compound; space group; method; lattice parameter a [Å]; lattice parameter c [Å]
Zr3Mo3Bi2; R32; DFT (PBE); 7.659; 9.405